DFT results

ωB97M-V/C-PCM//B3LYP-D4 run on acidic Sc–N hydrolysis (cluster: ScF2(H2O)-NHSc(OH)2(H2O), model for: ScN, etchant: aq. H3O⁺), 1 M etchant, +3 explicit H2O, hydrolytic cleavage (remark: this method missed its lab check; the metal has fewer neighbors than in many solids, so may react far more easily than its film; the metal may hold too few waters; ωB97M-V's barriers on metals are below measured ones; forms with a further bridge, which can be much lower, were left out) finished: Gibbs free energy barrier at 25 °C (largest rise from the reactants or any preceding minimum) = 62.9 kJ/mol, decadic logarithm of the Eyring–Polanyi rate per bond in s⁻¹ at 25 °C with etchant at 1 mol dm⁻³ = 1.8
r²SCAN run on amorphous Ga-Zn oxide (Ga:Zn = 1:2), Ga atom (neighbours O at 1.81, 1.84, 1.89 and 1.96 Å; nearest metal Zn at 2.78 Å; 2.93 Å from the defect) at interstitial H (charge +1; as a hydroxyl; nearest metals Ga at 2.4 Å, Zn at 2.5 Å, Zn at 2.6 Å, Zn at 2.8 Å and Ga at 2.9 Å) (remark: not checked against measurements; a learned potential made the glass; includes a lasting rearrangement of the glass; without the cell's charged background, about 0.2 eV higher per unit of positive charge; with the core hole its sign may differ) finished: initial-state gallium 1s core-electron binding energy minus its mean value in the film without defects = 0.46 eV, Ga 1s BE shift (initial state only, same atom, defective minus pristine) = 0.49 eV
r2SCAN+rVV10 run on an O vacancy with added 2 H near the interface of amorphous Al2O3 on monolayer WSe2, 1.7 Å into the amorphous Al2O3 from interface 1 (remark: one site in one model; one charge is only metastable; the passivant doesn't stay bonded at the defect; a nearby site is lower; a lower state of another sort isn't counted; includes a wider rearrangement of the stack; an unsure charge correction; the same calculation in HSE06 missed its lab check) finished: (+4/+2) charge transition level above the VBM of monolayer WSe2 = -0.51 eV
HSE06 on r2SCAN geometries run on amorphous In-Ga oxide (In:Ga = 1:2), In atom (bonded to 6 O; 3.10 Å from the defect) at interstitial H (charge -1; as H on metal; nearest metals In at 1.8 Å, Ga at 2.3 Å, Ga at 2.5 Å, In at 3.0 Å and In at 3.1 Å) (remark: such values missed their lab check, which had only other elements; a learned potential made the glass; usually not the lowest form at this charge) finished: indium-115 quadrupolar coupling C_Q = 257 MHz
DD-PBE0 run on Cl on O's site in amorphous In-Ga-Zn oxide (In:Ga:Zn = 1:3:6), at an O site originally bonded to In at 2.12 Å, Zn at 2.15 Å, In at 2.29 Å, In at 2.41 Å (remark: a learned potential made the glass; not checked against measurements; one site in one model; includes a lasting rearrangement of the glass) finished: Fermi level, counted upwards from the conduction band minimum, at which the ion takes two electrons and parts into a neutral O vacancy and a distant ion (charge +1) = 0.33 eV
r2SCAN on r2SCAN+rVV10 geometries run on α-cristobalite SiO2 (101) with silanol number α_OH = 4.9 nm⁻² (single silanols), V atom (in Cl2HOV; bonded to O and 2 Cl, and to O of the surface) of the adsorbed product of the step O-VCl3* + H2O → O-VCl2(OH)* + HCl (earlier: VCl4 binds at O-H and loses Cl as HCl), surface concentration Γ = 0.61 nm⁻² (remark: the product may have lower forms; less sure, as electrons probably drifted into a level that the hole pulls down) finished: Bader charge on V in the core-hole state, including the charge of the hole = 1.75 e, local spin magnetic moment on V in the core-hole state = 1.20 μ_B, core-hole-induced increase in the adsorbate's Bader electron count (overestimates CT) = 0.42
PBE0-D3(BJ)//ωB97X-D3(BJ) run on gas-phase ligand exchange SiF4 + Al(N(CH3)2)3 → SiF3N(CH3)2 + Al(N(CH3)2)2F (remark: not checked against measurements) finished: ΔH_rxn at 298 K = -40.2 kJ/mol
HSE run on N on O's site near the interface of amorphous HfO2 on amorphous InGa3Zn2O8, 5.5 Å into the amorphous HfO2 from interface 1, at a site bonded to 4 Hf (remark: one site in one model; a metastable level; includes a wider rearrangement of the stack; this method missed its lab check) finished: E(+3/+2) − E_V, with E_V of amorphous InGa3Zn2O8 = 2.12 eV, conduction band minimum of amorphous InGa3Zn2O8 minus the (+3/+2) charge transition level = 0.75 eV, E(+3/+2) − E_V, with E_V of amorphous HfO2 = 1.59 eV, conduction band minimum of amorphous HfO2 minus the (+3/+2) charge transition level = 3.96 eV, E(+1/0) − E_V, with E_V of amorphous InGa3Zn2O8 = 2.50 eV, conduction band minimum of amorphous InGa3Zn2O8 minus the (+1/0) charge transition level = 0.36 eV
r2SCAN+rVV10//rev-vdW-DF2 run on the reaction Ru(tmm)(CO)3(g) + AlH(CH3)2(g) → RuAl(s) + 2 CH3CCH(g) + 3 CO(g) + 5/2 H2(g), tmm: trimethylenemethane (remark: this method missed its lab check, putting depositions too far uphill) finished: reaction energy (electronic) = 4.93 eV, reaction free energy at 200 °C with each gas at 1 bar = 0.86 eV, reaction free energy at 300 °C with each gas at 1 bar = 0.13 eV, reaction free energy at 400 °C with each gas at 1 bar = -0.60 eV
PBEsol + Landauer transport run on Ru at the Σ3 (111)[1-10] symmetric tilt grain boundary in bcc W, substituting for W, 2.87 solute atoms per nm² (remark: the same calculation in r2SCAN missed its lab check on pure metals' clean boundaries; the functionals differ widely on the added resistance; may not be converged) finished: segregation-induced change in GB specific resistance = 0.020 fΩ m², area-normalized resistance = 1.43 fΩ m², electron reflection coefficient R (mean) = 57.1 %, ballistic Landauer conductance per unit area = 0.3989 ×10¹⁵ S/m²
ωB97M-V/SMD//B3LYP-D4 run on intermediate in the aqueous cleavage of the Ti-N bond of TiF3-NH2 (a cluster model of the oxidised surface of a nitride of Ti) by HO2⁻ (keeping its O-O bond), 3 further explicit waters, etchant at 1 mol/L, a path on which the metal first binds the new group; at this point: with the bond whole and a new group other than water on the metal finished: Wiberg bond order between the central Ti and the leaving N = 0.34, intrinsic atomic orbital partial charge on the central titanium atom = 1.44 e, charge of the departing N atom in the intrinsic atomic orbital basis = -0.79 e
HSE06-D3(BJ) run on AlN(10-10) fully covered with Al–OH and N–H groups (one adsorbate per top-layer Al or N), band of the O-H stretch of hydrogen-bonded OH bonded to Al and Hf (one mode per cell) at the reacting site after the step O-H* + HfCl4 → O-HfCl3* + HCl, A_cell = 0.9 nm² (remark: the product may have lower forms) finished: mean length of the bonds involved in the stretch = 0.976 Å
r²SCAN run on Si(100)-2×1 fully covered by H-Si-Si-H dimers, one impact of a neutral 50 eV Ar atom, incident at 55° from the normal, on a line that passes 1.74 Å from H 1.4 Å above the top and 0.54 Å from H 1.4 Å above the top, slab at 0 K, at the moment of the greatest force on the projectile (remark: not checked against measurements; one trajectory, not a mean) finished: relative potential energy (reference: substrate at rest, projectile far from the surface) = 11.35 eV
HSE run on monoclinic hafnium dioxide, substitutional nitrogen impurity at the oxygen site complexed with a substitutional nitrogen impurity at the oxygen site, O sites with 3 Hf ligands, mean bond length 2.08 Å, and 3 Hf ligands, mean bond length 2.08 Å, net spin moment 0 μB when the charge is 0 and 1 μB when it is -1, metastable geometry at charge -1 (remark: it has rearranged away from the named sites; one charge is never the lowest (negative U); the host also self-traps holes; such values missed their lab check) finished: photoluminescence linewidth at 0 K for recombination of a valence-band hole with the defect in charge state -1 = 0.51 eV
r²SCAN run on non-polar orthorhombic (Pbcn) HfO2 with Al on 12.5% of the cation sites, Si on 6.25% of the cation sites and compensating vacancies on 3.12% of the O sites, stress-free, one quasi-random Hf26Al4Si2O62 cell (remark: not checked against measurements) finished: energy relative to the polar orthorhombic Pca2_1 phase = -47.8 meV per formula unit
r2SCAN on r2SCAN+rVV10 geometries run on bare β-Si3N4(0001), surface Si atom (bonded to 3 N, and to O of the adsorbate; 0.2 Å below the adsorbate-free surface's top heavy atom) beside intact adsorbed Ti(OiPr)4, coverage 0.67 per nm² (remark: the surface is metastable, as it has a lower form) finished: ground-state Bader charge of Si = 3.08 e, Bader charge on Si in the core-hole state, including the charge of the hole = 3.04 e
r²SCAN run on a-In-Ga-O (cation ratio In:Ga = 2:1), O atom (bonded to 3 In; to 3 In and 1 Ga without the defect; 2.66 Å from the defect) at an O vacancy (charge +2; the missing O was bonded to 3 In and 1 Ga; nearest metals In at 2.4 Å, Ga at 2.5 Å, In at 2.5 Å, In at 2.6 Å and Ga at 3.3 Å) (remark: such values missed their lab check; a learned potential made the glass; includes a lasting rearrangement of the glass) finished: oxygen-17 quadrupolar coupling C_Q = 4.67 MHz, electric-field-gradient (EFG) asymmetry η = 0.31
rev-vdW-DF2 run on HCO adsorbed on the Ru(0001) surface with 1.3 preadsorbed Cp ligands per nm², lateral cell area: 1.59 nm² (remark: this method missed its lab check on clean surfaces; an adsorbed state may be short-lived) finished: formation energy referenced to gas-phase CH4, H2O and H2 = 1.13 eV
transition-state theory with Eckart tunneling on ωB97M-V//ωB97X-D3(BJ) run on gas-phase protolysis MoH2(EtCp)2 + HI → MoH2(EtCp)I + EtCpH, EtCpH: 1-ethylcyclopentadiene (remark: this method missed its lab check on rates) finished: log10 per-collision reaction probability (HPL, 100 °C) = -29.9, log10 per-collision reaction probability (HPL, 200 °C) = -24.5, log10 per-collision reaction probability (HPL, 300 °C) = -21.0, log10 per-collision reaction probability (HPL, 400 °C) = -18.5
harmonic transition-state theory on RPBE//rev-vdW-DF2 run on the reaction Ti(C6H6)2* → Ti(C6H6)* + C6H6* on Si-terminated C54-TiSi2(111) precovered with 13.2 H per nm², 1.82 nm² cell (remark: the layer has a lower arrangement that the search missed; the surface itself rearranges; counts from the reactant's rearranged layer; the search may have missed a lower arrangement of the layer; may include a further rebuilding of the surface; any barrier to entering the layer is left out; DFT didn't follow the whole path; the saddle is mainly another motion than the bond's breaking; may be too fast, as any rise to the separated fragments isn't counted) finished: common logarithm of the reaction probability per surface collision from the gas phase at 300 °C, layer blocking not included = -19.3
PBE0-D3(BJ) on r2SCAN+rVV10 geometries run on non-crystalline Si4O5N2, reaction Si-O + HCl → Si-Cl + H-O of one molecule with one Si-O bond, one site picked for a low-lying TS, d(Si–O) = 1.63 Å, ∠Si–O–Si = 131°, attacked Si bound to 3 O + 1 N, leaving O to 2 Si (remark: a learned potential made the glass) finished: calculated zone-centre energy gap of the cell prior to the molecule's arrival = 5.80 eV, calculated E_g(Γ) of the cell in the reactant complex = 5.81 eV
r2SCAN on r2SCAN+rVV10 geometries run on amorphous Al2O3 with 7.2 F per nm², O atom (bonded to C, and to Al of the surface) of intact adsorbed hexafluoroacetylacetone (enol), coverage 0.90 per nm² (remark: one small patch, and a learned potential made the glass; the surface is metastable, as it has a lower form) finished: ground-state Bader charge of O = -1.30 e, Bader charge on O in the core-hole state, including the charge of the hole = -0.77 e, core-hole-induced increase in the adsorbate's Bader electron count (overestimates CT) = 0.14
r²SCAN run on nickel interstitial in amorphous La2Si2O7, q = -1, average of the lowest-energy sites of the cells (remark: this method missed its lab check; a learned potential made the glass) finished: NN distance around Ni = 2.00 Å
ωB97M-V/SMD//B3LYP-D4 run on Nb-O bond-breaking step in wet etching of Nb2O5 (modeled by the NbO(OH)2-ONbO(OH)2 cluster) by liquid water, pure-water hydrolysis, 3 explicit water molecules added (remark: this method missed its lab check; the metal has fewer neighbors than in many solids, so may react far more easily than its film; the metal may hold too few waters; ωB97M-V's barriers on metals are below measured ones; forms with a further bridge, which can be much lower, were left out) finished: gas-phase electronic energy component of the Gibbs free energy of activation at 25 °C = 59.1 kJ/mol, continuum solvation component of the Gibbs free energy barrier at 25 °C = -17.0 kJ/mol, ΔZPE‡ at 25 °C = -2.1 kJ/mol, thermal enthalpy component of the free energy barrier at 25 °C = -3.4 kJ/mol, contribution of the entropy of activation to ΔG‡ at 25 °C (−TΔS‡) = 5.8 kJ/mol